First-principles data

Ni at the (10-13)[1-210] symmetric tilt grain boundary of hcp Ru, one solute atom per 0.67 nm² by RPBE (remark: only its sign in r2SCAN was checked against measurements) => Rice-Wang strengthening energy per solute atom (positive = strengthening, negative = embrittling), solute in its most stable site on either fracture surface -0.38 eV